First-principles data

formula & symmetry & system & method & result \\
\hline
gray antimony (Sb) & - & under biaxial strain of +3% in the (10$\bar{1}$0) plane & HSE & density of states within about 0.2 eV of the Fermi level 0.056 states/eV per atom; energy relative to the unstrained cell 10.17 meV/atom; mean in-plane stress, positive in tension 1.671 GPa \\
Sc$_{3}$NiCu$_{2}$ & Cmmm & under biaxial strain of -1.5% in the (001) plane & DFT-LDA & density of states within about 0.2 eV of the Fermi level 0.695 states/eV per atom \\
Pd$_{4}$AuSn & C2/m & - & r2SCAN+SOC & density of states within about 0.2 eV of the Fermi level 0.388 states/eV per atom \\
1T-VSe2 & P-3m1 & +2% uniaxial strain along [0001] & rVV10 & density of states within about 0.2 eV of the Fermi level 0.526 states/eV per atom; mean Fermi velocity 2.960 10⁵ m/s; spin polarisation near the Fermi level 2.08 %; largest spin moment on one atom 0.802 μB; energy relative to the unstrained cell 0.990 meV/atom; uniaxial stress, positive in tension 0.692 GPa \\